Calculated properties

GGA-PBEsol gives a substitutional Re impurity at the Y site in AlB2-type YB<sub>2</sub> (1 in every 18 substituted) (remark: doubtful) a substitution energy of 0.8 eV.
GGA-PBEsol predicts that Zr3RhN in Cmcm (remark: without LO-TO splitting) has a highest zone-center phonon frequency of 489 cm⁻¹.
DFT-LDA gives a freestanding sheet of ZrS<sub>2</sub> in R-3m, no. 166 (layer number N = 1) a cleavage energy of 0.3 J/m².
GGA-PBEsol gives a (010) slab of CdZn<sub>4</sub>Se<sub>2</sub>Te<sub>3</sub> in Cm, no. 8 (6.3 Å thick layer) an electron affinity of 3.7 eV.
HISS predicts that a substitutional B impurity at the N site in Zr<sub>3</sub>InN<sub>2</sub> in P6<sub>3</sub>/mmc, no. 194 (1 in every 12 substituted) has a density of states within about 0.4 eV of the Fermi level of 0.357 states/eV per atom.
r²SCAN gives the (110) surface of VMoFe2 in P4/mmm (3.9 Å film) (remark: doubtful) a computed band gap of 0.0 eV.
rVV10 gives SiS in Cmc2<sub>1</sub>, no. 36 a volume of 22 Å³ per atom.
GGA-PBEsol gives the (110) surface of DyS in Fm-3m (7.8 Å film) (remark: not the ground state; doubtful: the run may have ended in a false, metastable or unconverged electronic or spin state) a density of states within about 0.2 eV of the Fermi level of 3.166 states/eV per atom and a spin polarisation near the Fermi level of -89.42 %.
r²SCAN gives a thin (100)-oriented layer of GdVO<sub>4</sub> (approximately 7 Å thick, with Se on the outermost O sites) a largest spin moment on one atom of 6.922 μB.
DFT-LDA gives a substitutional Sn impurity at the Ga site (4-fold site) in Ca<sub>2</sub>ZnGa<sub>3</sub>Al<sub>4</sub> in P-4m2, no. 115 (1 in every 12 substituted) (remark: doubtful: it includes the strain energy of another functional's geometry) a substitution energy of 0.6 eV.
GGA-PBEsol gives the (010) surface of Sc2CoAs in Amm2 (10.7 Å film) a work function of 3.7 eV.
MACE-MPA-0 (machine-learned potential) predicts that a substitutional Cu impurity at the Rh site in Mg<sub>3</sub>Rh<sub>3</sub>In in R-3m, no. 166 (1 in every 12 substituted) has a substitution energy of 0.9 eV.
GGA-PBEsol predicts that a neutral vacancy on the Ba sublattice (14-fold site) in Ba<sub>4</sub>SrGaAl<sub>5</sub> in P-6m2, no. 187 (33-site supercell, all Δμ = 0 relative to the elemental phases) has a formation energy of 1.8 eV.
GGA-PBEsol gives Sn substituting for Bi (4-fold site) in LaPdBi2 in C2/m (1 in 16) a lattice constant a of 6.617 Å, a lattice constant b of 6.618 Å, a lattice constant c of 10.14 Å, a mean distance from the doped site to its 4 nearest neighbours of 2.667 Å and a change in volume per atom of -0.236 %.
BEEF-vdW predicts that V<sub>2</sub>OF<sub>4</sub> in P-1, no. 2 has a computed widest gap near the Fermi level of 0.638 eV and a computed gap between filled and empty levels of 0.638 eV.
r²SCAN predicts that a substitutional Si impurity at the As site in Zr<sub>6</sub>FeAs<sub>2</sub> in P31m, no. 157 (1 in every 6 substituted) has a lattice constant a of 7.511 Å, a lattice constant c of 3.561 Å, a mean distance from the doped site to its 9 nearest neighbours of 2.867 Å and a change in volume per atom of -0.112 %.
r2SCAN+D3(BJ)-ATM gives YRhBC in P4/nmm a density of states within about 0.4 eV of the Fermi level of 0.418 states/eV per atom.
optB88-vdW predicts that a substitutional Sc impurity at the Zn site in ZnWO<sub>4</sub> in P2/c, no. 13 (1 in every 4 substituted) has a computed widest gap near the Fermi level of 3.040 eV and a computed gap between filled and empty levels of 0.021 eV.
HSE gives a (100) slab of TaAuAl in P4/nmm, no. 129 (8.5 Å thick layer) (remark: doubtful: it includes the strain energy of another functional's geometry) a surface energy of 2.0 J/m².
DFT-LDA gives a (110) slab of ZrPd<sub>2</sub>In in P4/mmm, no. 123 (4.8 Å thick layer) (remark: doubtful: it includes the strain energy of another functional's geometry) a surface energy of 1.4 J/m².
HSE06+D3 predicts that a freestanding sheet of Sc<sub>2</sub>CF<sub>2</sub> in R-3m, no. 166 (thickness of 3 layers) has a mean distance to the nearest neighbour of 2.211 Å, a height between the outermost atoms of 19.27 Å and a mean spacing of the layers of 7.242 Å.
rVV10 gives LaIr<sub>2</sub>Ge in I4<sub>1</sub>/amd, no. 141 (remark: doubtful: it includes the strain energy of another functional's geometry) a formation energy of -0.7 eV per atom.
HISS+SOC gives BaRhPtIn<sub>2</sub> in P4/nmm, no. 129 a computed band gap of 0.0 eV.
PBEsol+DMFT predicts that N substituting for P in Pb3Mn3P2TeO14 in P321 (1 in 4) (remark: not the ground state) has a largest lasting moment of a d shell in the paramagnet of 4.842 μB and a largest instantaneous moment of a d shell of 4.858 μB.